compound & space group & theory & mixing enthalpy with respect to F-43m BP and F-43m BAs [meV per atom] \\
\hline
B2AsP & P-4m2, no. 115 & LAK & 19.96 \\